compound; space group; case; method; remark; result
non-attaching electron-impact ion-pair formation LaCl3(py) → LaCl3⁻ + pyridine⁺ in the gas phase; -; py: pyridine; B2GP-PLYP-D3(BJ)//ωB97X-D3(BJ); not checked against measurements; thermochemical threshold energy at 0 K 9.18 eV
initially bare 4H-SiC(11-20), after adsorbing 1.9 Br per nm²; -; 1.07 nm² cell; r²SCAN+rVV10; -; "mean Bader charge before the modification (surface C bonded to 1 Br of the added atoms) -2.78 e; mean Bader charge after the modification (surface C bonded to 1 Br of the added atoms) -2.03 e; mean length of the intact back bonds to Si before the modification (surface C bonded to 1 Br of the added atoms) 1.799 Å; mean length of the intact back bonds to Si after the modification (surface C bonded to 1 Br of the added atoms) 1.892 Å"
MgO; -; complex of a missing Mg atom and a Sc substitutional on Mg (VMg–ScMg), lowest-energy configuration for each charge state; HSE06; "the supercell may bias an open shell's anisotropy; not checked against measurements"; "lowest principal value of the elastic dipole (positive if it expands the crystal) (charge 0) 3.6 eV; middle principal value of the elastic dipole (positive if it expands the crystal) (charge 0) 5.5 eV; highest principal value of the elastic dipole (positive if it expands the crystal) (charge 0) 6.3 eV"
H2 on pristine rutile-type TiO2(110); -; molecular adsorption, coverage 0.87 nm⁻²; r²SCAN+rVV10; -; "shortest bond from adsorbate H to surface Ti 2.44 Å; largest change in H-H bond length on adsorption 0.010 Å"
wurtzite AlN; P63mc; Ru on Al's site, charge -1, spin 1, about C3v symmetry, nucleus: Ru with 4 N at 2.11 to 2.13 Å, part of the defect and with the most spin; DD-PBE0 on HSE06 geometries; "transition-metal guests' couplings missed their lab check; the ground state is unsure; the orbital term is left out, and may be large"; "isotropic ¹⁰¹Ru hyperfine coupling a 55.3 MHz; axial ¹⁰¹Ru hyperfine coupling b (A∥ = a + 2b) 29.8 MHz"
Si; Fd-3m; cleavage through a sheet of Ge on Si sites in the (111) plane, 7.8 Ge per nm² or 1 per primitive cell of the plane, neutral cell, cut between atomic planes 2.36 Å apart; r²SCAN+rVV10 on r²SCAN geometries; not checked against measurements; "change in the rigid work of separation per Ge atom (from the pure crystal's) -0.15 eV; peak traction (in rigid separation, estimated at r2SCAN's peak opening) 21.4 GPa; relative change in the peak traction (from the pure crystal's, estimated at r2SCAN's peak opening) -5.7 %"
O diffusion along the Σ5 (001) twist grain boundary in fcc Ir; -; -; PBEsol; the same calculation in r2SCAN missed its lab check; "energy of the substitutional O above the most stable state of O there 0.04 eV; energy of the interstitial O above the most stable state of O there 0.00 eV"
wurtzite Al0.67Sc0.33N(0001) film sandwiched between Ti-terminated TiN(111) electrodes under short-circuit conditions; -; 8 cation planes thick, ordered alloy with zigzag chains of the rarer cation, rock-salt TiN strained to fit the film, single domain, with 1/3 O added for each outermost cation at its top interface; r²SCAN+rVV10; "not checked against measurements; the electrode is strained by up to 5.6%; an interface reacted; carriers spilled into the film in r2SCAN+rVV10, so barriers and fields reflect a pinned band edge, not the interface"; voltage on the top electrode that makes both polarities equally stable (to first order) 0.22 V
Nb2N; P-31m; Os on N's site, the lowest of the inequivalent sites; optB86b-vdW on r²SCAN geometries; not checked against measurements; solution energy (against bulk Os and N2) 7.61 eV
β-Si3N4(10-10) with 4.5 NH2 and 4.5 NH per nm²; -; band of the symmetric C-H stretch of CH3 bonded to Si (3 modes per cell) at the reacting site after the step N-H* + SiMe3(NMe2) → N-SiMe3* + HNMe2, 1.3 nm² cell; r²SCAN+rVV10; "not checked against measurements; the product may have lower forms"; infrared intensity (per cell, field normal to the surface) 6.2 km/mol
Zn diffusion in bulk hcp Ru; -; -; PBEsol; the same calculation in r2SCAN missed its lab check; activation energy including any defect formation 4.98 eV
a Ga vacancy with added 3 H near the interface of Al2O3 on GaN(0001); -; 0.8 Å into the GaN from interface 1, the Ga face, (0001), of GaN against Al2O3; HSE06; "one site in one model; a metastable level; the defect moves or rebonds away from this site; includes a wider rearrangement of the stack; an unsure charge correction; its depth differs with its charge; this method missed its lab check"; transition level above valence band of GaN (+5/+4) 0.63 eV
CuAl2; I4/mcm; Ru-N pair (Ru on Cu's site and interstitial N), θ phase structure, 96-site supercell, 3.84 Å apart, sharing 1 host neighbour, N beside 4 Al; PBEsol on rescaled r²SCAN geometries; not checked against measurements; binding energy (positive if they attract) 0.093 eV
interstitial N at the coincidence interface of Pnma NiSi(010) with Ta-terminated WC-type TaN(0001); -; 1 solute per 1.42 nm², 5:19 surface unit cell match, twist angle 7.4°, TaN strain 3.5% and -3%; RPBE; "the same calculation in r2SCAN missed its lab check; an idealized interface, with no sites tried inside the TaN; the conductor would break within itself first"; Rice-Wang change in the work of separation per solute atom (negative if embrittling) (solute on the NiSi fracture surface) 0.26 eV
the reaction Ti(CH3)Cl3* → Ti(CH3)Cl2* + Cl* on Al-terminated γ-TiAl(110) precovered with 17.5 Al per nm²; -; 1.37 nm² cell; harmonic transition-state theory on r²SCAN+rVV10//rev-vdW-DF2; "the same calculation in rev-vdW-DF2 missed its lab check on clean surfaces' barriers; the energy of spin polarization is rev-vdW-DF2's; DFT didn't follow the whole path; the slab's lower magnetic state isn't used; may be too fast, as any rise to the separated fragments isn't counted"; "log10 of the forward rate constant in s⁻¹ (200 °C) 11.5; log10 of the forward rate constant in s⁻¹ (300 °C) 11.7; log10 of the forward rate constant in s⁻¹ (400 °C) 11.8; log10 of the reaction probability per collision from the gas (300 °C) -1.1"
amorphous In-Ga-Zn oxide (In:Ga:Zn = 2:3:1); -; "O atom (bonded to 1 In, 1 Ga and 1 Zn; 3.02 Å from the defect) at interstitial H (charge +1; as a hydroxyl; nearest metals Zn at 2.3 Å, Zn at 2.4 Å, Ga at 2.4 Å, Ga at 2.5 Å and In at 3.0 Å)"; LAK on r²SCAN geometries; "such values missed their lab check; a learned potential made the glass"; quadrupole coupling C_Q of ¹⁷O 4.17 MHz
amorphous-phase Ga2O3; -; "O atom (bonded to 3 Ga; 2.60 Å from the defect) at interstitial H (charge -1; as H on metal; nearest metals Ga at 1.6 Å, Ga at 2.3 Å, Ga at 3.0 Å, Ga at 3.1 Å and Ga at 3.2 Å)"; r²SCAN; "such values missed their lab check; a learned potential made the glass; usually not the lowest form at this charge"; "quadrupole coupling C_Q of ¹⁷O 5.33 MHz; field-gradient asymmetry η 0.68"
cuprite Cu2O; -; complex of a H interstitial and a Zn substitutional on Cu (H_{i}–Zn_{Cu}), lowest-energy configuration for each charge state; HSE06; "the supercell may bias an open shell's anisotropy; a charge isn't stable at this strain; not checked against measurements"; "change in formation energy at a hydrostatic volume change of -1.5% (charge -1, Fermi level at the valence band top) -33 meV; change in formation energy at a hydrostatic volume change of +1.5% (charge -1, Fermi level at the valence band top) 11 meV; change in formation energy at +2% biaxial strain in the (001) plane in the most favourable orientation (charge -1, Fermi level at the valence band top) -180 meV; change in formation energy at -1% strain under uniaxial stress along [110] in the most favourable orientation (charge -1, Fermi level at the valence band top) -53 meV; change in formation energy at +1% strain under uniaxial stress along [110] in the most favourable orientation (charge -1, Fermi level at the valence band top) -50 meV"
HfN; Fm-3m; I migration by the interstitial mechanism, at rest I takes a site of N and pushes that atom out, under 1 bar each of HI and H2, as if the solution stayed dilute and no compound formed; RPBE + harmonic transition-state theory on rescaled r²SCAN geometries and vibrations; "not checked against measurements; the lowest interstitial has a host atom off its site, which may take a high barrier to reach; the small cell strains the interstitial, raising its energy; the small cell strains the saddle, raising its energy; a lower path may have been missed; reaching this path from the most stable site may cost more"; "log10 of the permeability in atoms/(m s) (100 °C) -211.8; log10 of the permeability in atoms/(m s) (400 °C) -109.7; log10 of the permeability in atoms/(m s) (800 °C) -62.3"
amorphous gallium zinc oxide with an atomic Ga:Zn ratio of 5:1; -; "O atom (bonded to 2 Ga and 2 Zn; to 2 Ga and 1 Zn without the defect; 2.39 Å from the defect) at interstitial H (charge -1; as H on metal; nearest metals Ga at 1.5 Å, Ga at 2.4 Å, Ga at 2.6 Å, Ga at 3.0 Å and Ga at 3.1 Å)"; LAK on r²SCAN geometries; "such values missed their lab check; a learned potential made the glass; usually not the lowest form at this charge"; quadrupole coupling C_Q of ¹⁷O -3.80 MHz
Pt; Fm-3m; P trapped at a vacancy, vacancies in equilibrium, under 1 bar of P2, if no compound forms; RPBE on rescaled r²SCAN geometries; "not checked against measurements; run without spin, though r2SCAN would give the crystal moments; beyond the dilute limit, so only a formal value"; "log10 of the solubility in P atoms per host atom (100 °C) 5.8; log10 of the solubility in P atoms per host atom (400 °C) 1.7; log10 of the solubility in P atoms per host atom (800 °C) -0.1"
bare Mo(110) slab; -; "C atom (bonded to H and C, and to 3 Mo of the surface; one of 2 alike) of intact adsorbed C2H2, adsorbed at an areal density of 0.89/nm²"; RPBE ΔSCF on r²SCAN+rVV10 geometries; not checked against measurements; core-level C 1s binding-energy shift (relative to C bonded to H and C in gaseous C2H2, after adding the adsorbate-free surface's work function) -3.23 eV
hcp Ti, (11-21)[1-100] symmetric tilt GB; -; 0 K tensile test along the boundary normal without Poisson contraction, 36-site bicrystal, smallest width 5.1 Å, boundary separation 13 Å, cutoff energy 450 eV, strain referenced to the pristine bicrystal length, tensile positive; PBEsol; "a lower structure of the boundary may exist; the cell's two boundaries interact"; "normal stress (at 30% strain) 18.3 GPa; normal stress (at 33% strain) 18.8 GPa"
hydroxylated alpha-Al2O3 (0001) carrying 15.3 × 10¹⁴ bridging OH/cm²; -; band of the umbrella of CH3 bonded to Si (3 modes per cell) at the reacting site before the step O-SiMe3* + TiCl4 → O-TiCl3* + SiMe3Cl (earlier: SiMe3(NMe2) binds at O-H and loses NMe2 as HNMe2), 1.4 nm² supercell; PBEsol; "not checked against measurements; rough, from few k-points"; infrared intensity (per cell, summed over both in-plane directions) 100 km/mol